First-principles data

Crystal, Space group, Case, Functional, D(E) averaged from about 0.4 eV below to about 0.4 eV above EF [states/eV per atom]
Sr₃Cu₄As₄, "P3̄m1, No. 164", "point defect Ba_Sr (site 2 of 2), 1 of 9 replaced", r2SCAN+rVV10, 0.360